{"compound": "melt-quenched amorphous Si0.84Al0.1B0.06O1.92", "method": "r2SCAN with HSE06's shift", "remark": "a learned potential made the glass", "calculated Tauc gap [eV]": 7.58, "refractive index (633 nm)": 1.471}
{"compound": "melt-quenched amorphous hafnium aluminum oxynitride (Al/(Hf+Al) = 0.47, N/(N+O) = 0.23)", "method": "r2SCAN with HSE06's shift", "remark": "a learned potential made the glass", "calculated Tauc gap [eV]": 4.16, "refractive index (633 nm)": 2.085}
{"compound": "melt-quenched amorphous Si0.7Al0.15Sr0.15O1.78", "method": "r2SCAN with HSE06's shift", "remark": "a learned potential made the glass", "calculated Tauc gap [eV]": 6.83, "refractive index (633 nm)": 1.531}
{"compound": "melt-quenched amorphous Ge0.08Te0.75S0.17", "method": "r2SCAN with HSE06's shift", "remark": "a learned potential made the glass", "refractive index (1550 nm)": 4.255}
{"compound": "melt-quenched amorphous Sn0.76Mg0.24O1.76", "method": "r2SCAN+rVV10", "remark": "a learned potential made the glass", "gravimetric density [g/cm³]": 5.997, "Young's modulus [GPa]": 127, "mean coordination of the cations": 5.70, "average bond length [Å]": 2.063, "formation energy E_f [eV per atom]": -1.97}
{"compound": "a-Fe0.75Ni0.05B0.2", "method": "r²SCAN", "remark": "a learned potential made the glass", "gravimetric density [g/cm³]": 7.405, "average number of nearest neighbors per atom": 12.1, "average bond length [Å]": 2.467, "formation energy E_f [eV per atom]": 0.0214}
{"compound": "a-Co0.85Fe0.05P0.1", "method": "r²SCAN", "remark": "a learned potential made the glass", "gravimetric density [g/cm³]": 8.457, "average number of nearest neighbors per atom": 12.4, "average bond length [Å]": 2.501, "formation energy E_f [eV per atom]": -0.00153}
{"compound": "melt-quenched amorphous Ge0.49Se0.15S0.36", "method": "r2SCAN with HSE06's shift", "remark": "a learned potential made the glass; this method failed a lab check: Tauc gap, between like materials", "calculated Tauc gap [eV]": 0.916}